Simulation summary

transition-state theory on ωB97M-V//r2SCAN+rVV10 gives the reaction O-H* + HfCp2Me2 → O-Hf(C5H5)2Me* + CH4 (HfCp2Me2 = bis(cyclopentadienyl)dimethylhafnium) at a full inhibitor layer of (dimethylamino)trimethylsilane (bound by SiMe3(NMe2) + H* → SiC3H9* + C2H7N; 2.8 per nm²) on amorphous SiO2 with 4.1 OH per nm² (1.45 nm² cell, gas at 10 Pa) (remark: not checked against measurements; an upper limit; from a constrained structure, not a true saddle; one patch of a glass that a learned potential made; the final products' energy is unknown; the slab has a lower form; the true top may be higher; with estimated vibrations) a log10 of the net turnover frequency in s⁻¹ at 150 °C, neglecting competing reactions of -20.7, a log10 of the net turnover frequency in s⁻¹ at 250 °C, neglecting competing reactions of -17.1 and a log10 of the net turnover frequency in s⁻¹ at 350 °C, neglecting competing reactions of -14.7.